Relaxed structures from a DFT study of these cases:
- the reaction Al(PEt3)2* + 3 F* → Al vacancy + AlF3(PEt3)2(g) at a top Al atom (originally bonded to 3 O and 3 F) on fluorinated α-Al2O3(0001), with 15.3 F per nm²
- the reaction Al* + 3 F* → Al vacancy + AlF3(g) at a top Al atom (originally bonded to 3 O and 3 F) on fluorinated α-Al2O3(0001), with 15.3 F per nm²
- the reaction Al* + 3 F* + 2 PEt3(g) → Al vacancy + AlF3(PEt3)2(g) at a top Al atom (originally bonded to 3 O and 3 F) on fluorinated α-Al2O3(0001), with 15.3 F per nm²
- a top Al atom (originally bonded to 3 O and 3 F) carrying 2 PEt3 on fluorinated α-Al2O3(0001), with 15.3 F per nm²

They can include metastable forms and reference structures, such as a clean host or a free molecule. Learned potentials proposed many of the starting structures, and made any amorphous part.

A slab (Al42C12F42H30O42P2), relaxed in r2SCAN+rVV10 with the first 28 atoms held:
170
Lattice="12.5758 0 0 -6.2879 10.891 0 0 0 25" pbc="T T F"
F 10.91 0.639 6
F 1.387 1.123 6
F 3.873 1.349 6
F 6.419 2.195 6
F 9.472 2.679 6
F -0.618 2.905 6
F 1.928 3.751 6
F 4.981 4.235 6
F 7.466 4.461 6
F -2.563 5.307 6
F 0.489 5.791 6
F 2.975 6.017 6
F 5.521 6.863 6
F -4.002 7.347 6
F -1.516 7.573 6
F 1.03 8.419 6
F 4.082 8.903 6
F 6.568 9.129 6
F -3.462 9.975 6
F -0.409 10.459 6
F 2.077 10.684 6
Al 5.391 1.038 6.824
Al 0.899 2.593 6.824
Al 8.984 4.149 6.824
Al 4.492 5.705 6.824
Al 0.001 7.261 6.824
Al -4.491 8.817 6.824
Al 3.594 10.373 6.824
Al 6.288 3.63 7.147
Al 1.8 5.185 7.146
Al -2.696 6.742 7.146
Al 0.899 9.856 7.147
Al 2.67 0.513 7.166
Al 10.799 2.055 7.164
Al 5.397 8.324 7.163
O 9.573 0.929 8.034
O 2.308 2.137 8.037
O 6.985 7.828 8.038
O 4.277 0.081 8.076
O 6.768 0.556 8.069
O -0.201 1.64 8.082
O 5.12 2.483 8.073
O 7.868 3.192 8.072
O 10.37 3.665 8.074
O 0.63 4.05 8.066
O 3.387 4.752 8.07
O 5.88 5.216 8.069
O 8.713 5.584 8.069
O -1.11 6.299 8.072
O 1.387 6.781 8.072
O 4.218 7.147 8.073
O -3.093 8.324 8.067
O -0.278 8.703 8.072
O 2.467 9.408 8.065
O 4.97 9.893 8.081
O -4.766 10.247 8.085
Al 8.083 1.553 8.858
Al 3.594 3.114 8.866
Al -0.891 4.659 8.859
Al 7.189 6.223 8.854
Al 2.7 7.787 8.865
Al -1.806 9.337 8.865
Al 0.002 0.001 9.13
Al 5.381 1.043 9.425
Al 0.913 2.575 9.403
Al 8.986 4.135 9.422
Al 4.498 5.71 9.42
Al 0 7.263 9.421
Al -4.513 8.823 9.408
Al 3.601 10.386 9.398
O 8.344 0.107 10.235
O 11.118 0.494 10.184
O 1.168 1.015 10.196
O 9.204 2.514 10.25
O 2.214 3.612 10.24
O 2.977 6.34 10.248
O 5.8 6.707 10.241
O 8.312 7.175 10.238
O 6.58 9.38 10.206
O 3.871 1.675 10.255
O 6.692 2.042 10.256
O -0.601 3.217 10.257
O 4.714 4.083 10.258
O 7.469 4.774 10.255
O -2.288 5.139 10.255
O 0.212 5.633 10.254
O -1.515 7.891 10.259
O 1.301 8.259 10.26
O 3.794 8.755 10.252
O -3.199 9.808 10.264
O -0.689 10.303 10.252
Al 2.59 0.523 11.111
Al 10.854 1.97 11.095
Al 1.805 5.19 11.142
Al -2.692 6.738 11.14
Al 5.42 8.389 11.089
Al 6.293 3.633 11.162
Al 0.897 9.857 11.151
Al 8.105 1.556 11.438
Al -0.904 4.645 11.444
Al 7.176 6.242 11.432
Al 3.594 3.104 11.453
Al 2.712 7.783 11.457
Al -1.809 9.361 11.454
F 7.092 0.408 12.331
F 9.621 1.211 12.296
F 2.558 1.967 12.333
F 5.104 2.82 12.337
F 7.61 3.003 12.336
F -1.868 3.445 12.324
F 0.614 4.371 12.324
F 3.099 4.562 12.332
F 6.188 5.086 12.339
F 8.68 5.941 12.329
F -1.408 6.092 12.335
F 1.7 6.623 12.33
F 4.235 7.496 12.301
F 6.695 7.727 12.293
F -2.801 8.183 12.337
F -0.302 9.06 12.335
F 2.204 9.233 12.339
F -2.33 10.814 12.309
F -0.458 1.39 12.475
F 5.173 9.743 12.504
F -4.769 10.617 12.515
Al 6.273 10.795 13.295
H -0.199 3.328 14.012
H -3.984 7.718 14.087
H 9.813 2.415 14.16
H 7.058 6.955 14.374
H 2.989 10.832 14.374
H -3.005 10.728 14.485
H 1.956 2.198 14.628
H 4.25 8.285 14.601
C 7.815 7.584 14.838
H 7.978 0.948 14.978
C 0 3.055 15.044
H 1.981 3.905 15.008
C 9.918 1.889 15.107
P 7.032 9.216 15.107
C 9.015 0.658 15.152
H -2.517 9.213 15.224
P 11.692 1.484 15.306
C 1.506 2.958 15.27
H 5.041 6.902 15.334
C -2.94 10.197 15.434
C 4.613 7.881 15.546
H -0.456 3.824 15.673
H 8.776 5.938 15.808
H 9.66 2.599 15.899
H 9.059 0.151 16.12
C 8.367 6.91 16.09
C -4.3 10.107 16.124
H -2.234 10.736 16.069
H 3.752 7.735 16.201
C 5.621 8.821 16.209
H 1.616 0.225 16.306
H 1.757 2.725 16.308
H 5.128 9.757 16.465
H -3.404 7.483 16.552
H 7.595 6.737 16.843
C 11.762 1.225 17.147
H 6.01 8.403 17.143
H -4.229 9.61 17.097
H 10.902 0.594 17.387
H 0.069 0.65 17.422
H -1.746 3.118 17.716
H 0.012 3.119 17.841
C -0.879 2.507 17.973
H -0.957 2.257 19.033

A slab (Al42C12F42H30O42P2), relaxed in r2SCAN+rVV10 with the first 28 atoms held:
170
Lattice="12.5758 0 0 -6.2879 10.891 0 0 0 25" pbc="T T F"
F 10.91 0.639 6
F 1.387 1.123 6
F 3.873 1.349 6
F 6.419 2.195 6
F 9.472 2.679 6
F -0.618 2.905 6
F 1.928 3.751 6
F 4.981 4.235 6
F 7.466 4.461 6
F -2.563 5.307 6
F 0.489 5.791 6
F 2.975 6.017 6
F 5.521 6.863 6
F -4.002 7.347 6
F -1.516 7.573 6
F 1.03 8.419 6
F 4.082 8.903 6
F 6.568 9.129 6
F -3.462 9.975 6
F -0.409 10.459 6
F 2.077 10.684 6
Al 5.391 1.038 6.824
Al 0.899 2.593 6.824
Al 8.984 4.149 6.824
Al 4.492 5.705 6.824
Al 0.001 7.261 6.824
Al -4.491 8.817 6.824
Al 3.594 10.373 6.824
Al 6.289 3.63 7.148
Al 1.799 5.185 7.146
Al -2.697 6.741 7.146
Al 0.899 9.858 7.145
Al 2.67 0.512 7.164
Al 10.799 2.054 7.167
Al 5.399 8.325 7.163
O 9.572 0.931 8.039
O 2.305 2.133 8.04
O 6.988 7.824 8.033
O 4.278 0.08 8.075
O 6.768 0.556 8.071
O -0.2 1.638 8.086
O 5.119 2.483 8.072
O 7.868 3.191 8.075
O 10.37 3.663 8.077
O 0.628 4.048 8.067
O 3.385 4.751 8.068
O 5.879 5.216 8.071
O 8.713 5.583 8.07
O -1.111 6.298 8.07
O 1.388 6.782 8.069
O 4.22 7.147 8.07
O -3.092 8.323 8.067
O -0.278 8.702 8.071
O 2.464 9.413 8.061
O 4.97 9.898 8.081
O -4.763 10.249 8.083
Al 8.082 1.554 8.869
Al 3.592 3.114 8.856
Al -0.892 4.659 8.862
Al 7.191 6.222 8.859
Al 2.702 7.793 8.853
Al -1.804 9.337 8.865
Al -6.287 10.89 9.133
Al 5.382 1.04 9.424
Al 0.904 2.568 9.409
Al 8.985 4.133 9.427
Al 4.501 5.713 9.419
Al -0.002 7.262 9.419
Al -4.504 8.816 9.398
Al 3.602 10.397 9.401
O 8.344 0.111 10.244
O 11.118 0.504 10.198
O 1.162 1.009 10.216
O 2.21 3.606 10.239
O 0.208 5.631 10.246
O 2.974 6.336 10.24
O 5.803 6.711 10.243
O 8.314 7.174 10.24
O 3.792 8.757 10.232
O 6.591 9.375 10.182
O 3.867 1.666 10.252
O 6.687 2.041 10.257
O 9.196 2.513 10.262
O -0.605 3.207 10.269
O 4.708 4.081 10.255
O 7.465 4.777 10.256
O -2.291 5.138 10.257
O -1.515 7.886 10.259
O 1.299 8.26 10.256
O -3.191 9.801 10.258
O -0.688 10.299 10.252
Al 2.598 0.5 11.099
Al 10.837 1.969 11.133
Al 1.8 5.191 11.127
Al 5.428 8.404 11.073
Al 6.288 3.636 11.157
Al -2.695 6.737 11.152
Al 0.898 9.86 11.152
Al 3.586 3.093 11.437
Al -0.917 4.638 11.447
Al 7.178 6.246 11.442
Al 2.709 7.787 11.434
Al 8.097 1.561 11.457
Al -1.803 9.346 11.454
F 7.08 0.404 12.336
F 9.596 1.228 12.341
F 2.553 1.939 12.331
F 5.09 2.816 12.33
F 7.584 3.014 12.335
F -1.878 3.444 12.327
F 0.609 4.382 12.305
F 3.088 4.541 12.336
F 6.17 5.092 12.336
F 8.677 5.942 12.337
F -1.405 6.092 12.336
F 1.715 6.622 12.327
F 4.239 7.503 12.257
F 6.707 7.725 12.318
F -2.801 8.18 12.338
F -0.295 9.051 12.334
F 2.211 9.229 12.336
F -2.323 10.803 12.308
F 5.223 9.777 12.383
F -4.746 10.5 12.517
F -0.511 1.383 12.602
Al 6.328 10.785 13.296
H 1.479 3.318 13.841
H 5.503 7.082 14.107
H 3.22 0.35 14.319
H -4.03 8.348 14.38
H 3.94 2.767 14.505
H 4.01 7.854 14.536
H -0.966 3.256 14.551
H 3.247 10.398 14.583
H -0.209 4.823 14.769
C 1.186 3.188 14.876
C 5.001 7.603 14.917
H 10.536 0.902 14.974
H 7.774 6.918 15.037
C -0.197 3.787 15.113
C 3.044 0.921 15.23
P 1.257 1.4 15.217
H 5.071 1.637 15.211
P 5.84 9.207 15.19
C 4.067 2.052 15.315
C -4.325 7.86 15.309
C 9.989 0.059 15.409
H 1.943 3.687 15.486
H 4.282 5.841 15.893
H -3.416 7.626 15.865
H 9.181 0.479 16.01
H 3.171 0.225 16.066
C 4.901 6.705 16.146
C 7.331 8.751 16.147
H -0.471 3.783 16.17
H 4.014 2.595 16.26
C 4.617 10.069 16.261
H -4.718 9.662 16.427
H 5.876 6.326 16.453
H 4.04 9.301 16.782
C 0.783 1.382 17.009
H 4.441 7.2 17.004
H 5.125 10.653 17.025
H -0.263 1.699 17.053
H 7.021 8.261 17.075
H 0.811 0.354 17.367
H 1.62 3.303 17.618
H 2.674 1.924 17.937
C 1.636 2.257 17.923
H 1.258 2.205 18.946

A slab (Al42C12F42H30O42P2), relaxed in r2SCAN+rVV10 with the first 28 atoms held:
170
Lattice="12.5758 0 0 -6.2879 10.891 0 0 0 25" pbc="T T F"
F 10.91 0.639 6
F 1.387 1.123 6
F 3.873 1.349 6
F 6.419 2.195 6
F 9.472 2.679 6
F -0.618 2.905 6
F 1.928 3.751 6
F 4.981 4.235 6
F 7.466 4.461 6
F -2.563 5.307 6
F 0.489 5.791 6
F 2.975 6.017 6
F 5.521 6.863 6
F -4.002 7.347 6
F -1.516 7.573 6
F 1.03 8.419 6
F 4.082 8.903 6
F 6.568 9.129 6
F -3.462 9.975 6
F -0.409 10.459 6
F 2.077 10.684 6
Al 5.391 1.038 6.824
Al 0.899 2.593 6.824
Al 8.984 4.149 6.824
Al 4.492 5.705 6.824
Al 0.001 7.261 6.824
Al -4.491 8.817 6.824
Al 3.594 10.373 6.824
Al 6.289 3.629 7.148
Al 1.799 5.185 7.145
Al -2.696 6.742 7.145
Al 0.899 9.858 7.146
Al 2.67 0.512 7.165
Al 10.798 2.054 7.165
Al 5.397 8.325 7.163
O 9.572 0.93 8.037
O 2.307 2.135 8.039
O 6.985 7.829 8.036
O 4.278 0.08 8.075
O 6.769 0.556 8.07
O -0.201 1.638 8.085
O 5.119 2.483 8.073
O 7.867 3.191 8.073
O 10.369 3.663 8.073
O 0.629 4.049 8.065
O 3.386 4.753 8.07
O 5.879 5.217 8.07
O 8.712 5.583 8.067
O -1.11 6.298 8.069
O 1.389 6.781 8.07
O 4.218 7.148 8.073
O -3.093 8.324 8.066
O -0.277 8.702 8.071
O 2.467 9.41 8.065
O 4.971 9.895 8.082
O -4.765 10.248 8.086
Al 8.083 1.553 8.87
Al 3.593 3.116 8.861
Al -0.892 4.657 8.857
Al 7.19 6.224 8.853
Al 2.701 7.79 8.86
Al -1.804 9.336 8.864
Al -0.001 0.001 9.134
Al 5.383 1.04 9.424
Al 0.906 2.571 9.407
Al 8.984 4.132 9.423
Al 4.502 5.713 9.421
Al 0.001 7.263 9.418
Al -4.509 8.821 9.403
Al 3.601 10.393 9.401
O 8.345 0.11 10.242
O 11.115 0.497 10.194
O 1.169 1.01 10.208
O 2.212 3.61 10.238
O -2.291 5.142 10.248
O 0.211 5.635 10.247
O 2.98 6.341 10.249
O 5.801 6.712 10.242
O 8.311 7.173 10.234
O 6.588 9.383 10.204
O -0.687 10.298 10.249
O 3.87 1.67 10.255
O 6.687 2.039 10.258
O 9.196 2.512 10.256
O -0.608 3.215 10.254
O 4.708 4.082 10.258
O 7.464 4.772 10.253
O -1.514 7.888 10.254
O 1.305 8.259 10.255
O 3.802 8.764 10.254
O -3.19 9.803 10.257
Al 2.607 0.509 11.096
Al 10.837 1.971 11.115
Al 1.801 5.192 11.129
Al -2.694 6.738 11.138
Al 5.433 8.404 11.094
Al 6.287 3.629 11.162
Al 0.898 9.86 11.152
Al 3.586 3.098 11.447
Al -0.914 4.641 11.437
Al 7.175 6.233 11.427
Al 2.714 7.79 11.448
Al 8.101 1.558 11.46
Al -1.802 9.351 11.452
F 7.076 0.404 12.33
F 9.603 1.229 12.339
F 2.542 1.954 12.33
F 5.087 2.817 12.341
F 7.59 3.012 12.335
F -1.898 3.458 12.308
F 0.609 4.369 12.298
F 3.087 4.55 12.338
F 6.172 5.088 12.332
F 8.678 5.939 12.327
F -1.405 6.094 12.329
F 1.712 6.623 12.332
F 4.248 7.526 12.287
F 6.705 7.715 12.3
F -2.806 8.178 12.327
F -0.297 9.045 12.331
F 2.204 9.235 12.333
F -2.31 10.81 12.307
F -0.491 1.428 12.471
F -4.705 10.527 12.511
F 5.296 9.784 12.564
Al 0.11 0.013 13.293
H 8.096 7.618 13.929
H 1.505 3.497 14.062
H 5.45 7.09 14.15
H 3.611 0.942 14.336
H -1.047 3.862 14.29
H 3.69 8.913 14.32
H -3.032 9.478 14.721
H -0.051 5.222 14.77
H 3.122 7.333 14.817
C 0.952 3.337 14.985
C -0.31 4.191 15.017
C -4.486 7.886 14.98
H 10.35 2.059 15.121
H 3.607 2.514 15.12
C 5.243 7.602 15.088
H -2.342 7.911 15.081
C 3.814 8.138 15.075
H 10.501 0.311 15.236
P 0.719 1.527 15.178
C 3.541 1.441 15.301
C -3.172 8.578 15.321
P 6.562 8.867 15.276
H 7.975 6.958 15.551
C 10.582 1.242 15.805
H 1.616 3.618 15.811
H 4.41 1.148 15.892
H 5.391 6.869 15.889
C 2.263 1.058 16.046
H -0.777 4.188 16.003
H 3.508 8.548 16.037
H -4.042 10.874 16.213
C -0.609 1.389 16.435
H -3.096 8.842 16.379
H 9.806 1.216 16.572
H 2.217 1.541 17.029
H 12.197 0.536 17.069
H -0.554 2.276 17.073
C 6.664 9.007 17.134
H 7.227 8.12 17.444
H -5.287 9.861 17.399
H 4.684 9.848 17.571
H 4.807 8.114 17.82
C 5.35 9.054 17.91
H 5.552 9.218 18.97

A slab (Al42C12F42H30O42P2), relaxed in r2SCAN+rVV10 with the first 28 atoms held:
170
Lattice="12.5758 0 0 -6.2879 10.891 0 0 0 25" pbc="T T F"
F 10.91 0.639 6
F 1.387 1.123 6
F 3.873 1.349 6
F 6.419 2.195 6
F 9.472 2.679 6
F -0.618 2.905 6
F 1.928 3.751 6
F 4.981 4.235 6
F 7.466 4.461 6
F -2.563 5.307 6
F 0.489 5.791 6
F 2.975 6.017 6
F 5.521 6.863 6
F -4.002 7.347 6
F -1.516 7.573 6
F 1.03 8.419 6
F 4.082 8.903 6
F 6.568 9.129 6
F -3.462 9.975 6
F -0.409 10.459 6
F 2.077 10.684 6
Al 5.391 1.038 6.824
Al 0.899 2.593 6.824
Al 8.984 4.149 6.824
Al 4.492 5.705 6.824
Al 0.001 7.261 6.824
Al -4.491 8.817 6.824
Al 3.594 10.373 6.824
Al 6.289 3.629 7.148
Al 1.8 5.185 7.145
Al -2.696 6.742 7.146
Al 0.899 9.857 7.146
Al 2.67 0.512 7.166
Al 10.798 2.054 7.165
Al 5.397 8.325 7.162
O 9.571 0.93 8.035
O 2.308 2.135 8.041
O 6.984 7.829 8.037
O 4.278 0.081 8.077
O 6.768 0.556 8.071
O -0.2 1.639 8.085
O 5.119 2.483 8.074
O 7.867 3.191 8.073
O 10.369 3.664 8.073
O 0.631 4.049 8.064
O 3.385 4.752 8.07
O 5.879 5.216 8.069
O 8.712 5.584 8.067
O -1.11 6.299 8.068
O 1.389 6.782 8.07
O 4.218 7.147 8.072
O -3.093 8.324 8.066
O -0.277 8.703 8.071
O 2.467 9.41 8.066
O 4.971 9.894 8.081
O -4.766 10.247 8.087
Al 8.082 1.553 8.868
Al 3.593 3.115 8.866
Al -0.89 4.658 8.856
Al 7.19 6.224 8.852
Al 2.701 7.788 8.862
Al -1.805 9.336 8.867
Al -0.001 0.001 9.132
Al 5.383 1.04 9.426
Al 0.909 2.57 9.407
Al 8.984 4.137 9.421
Al 4.499 5.71 9.419
Al 0.002 7.265 9.418
Al -4.511 8.822 9.405
Al 3.599 10.389 9.398
O 8.346 0.111 10.243
O 11.112 0.498 10.184
O 1.173 1.008 10.208
O -0.607 3.222 10.249
O 2.211 3.608 10.243
O -2.29 5.143 10.249
O 0.212 5.637 10.245
O 2.979 6.341 10.247
O 5.801 6.708 10.24
O 8.31 7.173 10.233
O 6.584 9.382 10.21
O 3.871 1.671 10.26
O 6.69 2.039 10.258
O 9.197 2.516 10.255
O 4.708 4.081 10.258
O 7.464 4.772 10.251
O -1.513 7.891 10.254
O 1.305 8.261 10.257
O 3.801 8.76 10.252
O -3.191 9.804 10.258
O -0.687 10.301 10.253
Al 2.612 0.511 11.102
Al 10.833 1.981 11.093
Al 1.803 5.195 11.133
Al -2.693 6.74 11.137
Al 5.429 8.385 11.086
Al 6.287 3.629 11.162
Al 0.899 9.86 11.155
Al -0.91 4.649 11.437
Al 7.178 6.233 11.428
Al 8.103 1.558 11.459
Al 3.584 3.098 11.456
Al 2.715 7.789 11.451
Al -1.803 9.354 11.457
F 7.084 0.405 12.334
F 9.612 1.237 12.334
F 2.547 1.951 12.347
F 5.092 2.819 12.34
F 7.593 3.013 12.334
F -1.876 3.463 12.323
F 0.614 4.386 12.302
F 3.09 4.554 12.338
F 6.175 5.088 12.332
F 8.682 5.932 12.321
F -1.404 6.1 12.329
F 1.712 6.627 12.331
F 4.248 7.508 12.284
F 6.707 7.715 12.3
F -2.809 8.177 12.323
F -0.296 9.047 12.333
F 2.209 9.235 12.336
F -2.32 10.806 12.316
F -0.474 1.424 12.393
F 5.241 9.756 12.55
F -4.718 10.52 12.51
Al -6.227 10.879 13.211
H -0.441 3.247 14.033
H 8.17 7.465 13.959
H 5.54 6.913 14.169
H 1.261 3.401 14.32
H 3.755 8.694 14.439
H -3.032 9.409 14.672
C 0.317 3.148 14.807
H 3.218 7.087 14.884
H 10.176 0.345 14.974
C -4.398 7.753 15.005
H 2.757 1.317 15.103
C 5.342 7.383 15.132
H -2.251 7.893 15.064
P 0.407 1.368 15.171
H 10.146 2.09 15.181
C 3.902 7.891 15.162
C -3.113 8.519 15.299
P 6.624 8.687 15.324
H 0.051 5.125 15.575
H 8.126 6.832 15.597
C 10.297 1.146 15.709
C 2.049 1.04 15.891
H 5.517 6.618 15.897
C -0.001 4.103 15.954
H -4.153 10.849 15.995
H 3.608 8.261 16.144
H -1.013 3.949 16.333
H -3.034 8.818 16.348
H 9.495 1.038 16.441
C 11.665 1.077 16.392
H 11.824 0.1 16.841
H 0.691 4.02 16.791
H 2.476 2.815 17.073
C 2.386 1.738 17.205
H -0.823 1.82 17.188
C 6.776 8.823 17.189
H -5.295 9.761 17.435
H 7.47 8.026 17.477
H 3.343 1.372 17.581
H 4.743 9.424 17.77
H 5.052 7.701 17.891
H 1.633 1.55 17.972
C 5.504 8.683 18.021
H 5.739 8.802 19.081

A molecule (AlC12F3H30P2), relaxed in r2SCAN+rVV10:
48
AlC12F3H30P2
Al 0.062 0.139 -0.017
F 0.587 -0.416 -1.537
F -1.295 1.153 0.083
F 0.9 -0.33 1.38
P 1.541 2.151 -0.337
C 1.126 3.633 0.667
C 0.556 3.285 2.041
C 1.5 2.756 -2.066
C 0.081 2.909 -2.605
C 3.333 1.876 -0.065
C 3.693 1.591 1.391
H 2.016 4.266 0.746
H 0.385 4.195 0.093
H 1.247 2.678 2.626
H -0.368 2.717 1.931
H 0.338 4.192 2.608
H 2.057 3.697 -2.128
H 2.045 2.014 -2.655
H 0.098 3.285 -3.629
H -0.51 3.603 -2.004
H -0.435 1.949 -2.6
H 3.883 2.745 -0.443
H 3.602 1.025 -0.697
H 4.75 1.333 1.479
H 3.1 0.764 1.783
H 3.516 2.465 2.02
P -1.409 -1.89 0.16
C -0.645 -3.355 -0.628
C 0.669 -3.744 0.045
C -1.81 -2.411 1.87
C -2.581 -3.717 2.026
C -3.032 -1.721 -0.673
C -2.895 -1.144 -2.081
H -0.459 -3.066 -1.665
H -1.353 -4.19 -0.64
H 1.152 -4.559 -0.496
H 1.356 -2.897 0.072
H 0.51 -4.075 1.073
H -0.856 -2.446 2.403
H -2.362 -1.574 2.31
H -3.543 -3.682 1.512
H -2.779 -3.923 3.079
H -2.019 -4.562 1.626
H -3.544 -2.688 -0.692
H -3.625 -1.047 -0.049
H -2.424 -0.162 -2.047
H -2.287 -1.784 -2.722
H -3.875 -1.039 -2.549

A molecule (AlC12F3H30P2), relaxed in r2SCAN+rVV10:
48
AlC12F3H30P2
Al 0.009 -0.05 0.263
F -0.198 1.342 1.211
F 0.833 0.063 -1.22
F -0.589 -1.556 0.773
P 2.197 -0.509 1.403
C 2.229 -0.097 3.188
C 3.567 -0.241 3.903
C 2.749 -2.253 1.312
C 2.632 -2.816 -0.103
C 3.574 0.441 0.66
C 3.357 1.948 0.779
H 1.844 0.923 3.265
H 1.467 -0.734 3.648
H 4.323 0.42 3.475
H 3.469 0.016 4.96
H 3.947 -1.262 3.848
H 3.774 -2.34 1.687
H 2.101 -2.813 1.992
H 2.95 -3.859 -0.128
H 3.25 -2.261 -0.81
H 1.6 -2.764 -0.451
H 4.526 0.137 1.105
H 3.594 0.151 -0.393
H 3.378 2.275 1.82
H 4.136 2.492 0.244
H 2.391 2.235 0.362
P -2.168 0.407 -0.885
C -3.469 0.884 0.313
C -4.842 1.287 -0.213
C -2.056 1.75 -2.137
C -3.094 1.783 -3.254
C -2.838 -1.047 -1.771
C -1.808 -1.641 -2.731
H -3.027 1.686 0.911
H -3.547 0.025 0.988
H -5.535 1.448 0.615
H -4.792 2.217 -0.781
H -5.273 0.52 -0.858
H -2.06 2.684 -1.565
H -1.05 1.665 -2.557
H -4.112 1.856 -2.874
H -2.92 2.642 -3.906
H -3.037 0.888 -3.875
H -3.763 -0.789 -2.293
H -3.09 -1.774 -0.994
H -0.912 -1.949 -2.191
H -1.498 -0.919 -3.488
H -2.218 -2.511 -3.245
